Q: What does r²SCAN+U give for Mg2NiIrO6 (P-1, #2)?
A: The net moment is 0.00 μB/atom.

Task: estimate the r2SCAN meta-GGA result for K3(BH4)(B12H12) (R3, #146).
Answer: net moment 0.00 μB/atom

Q: What does rev-vdW-DF2 give for WSCl (F-43m)?
A: The net moment is 0.00 μB/atom.

Q: What does r2SCAN meta-GGA give for K4SeS2 (R-3m, #166)?
A: The net moment is 0.00 μB/atom.